1. ordered Ba0.5Ca0.5MgGe (#164): r2SCAN E_f -0.6 eV/atom
2. Ca3Ag2Sn4 (C2/m): r2SCAN real relative permittivity (n² − k²) at 633 nm 10, imaginary part of the dielectric constant at a wavelength of 633 nm 16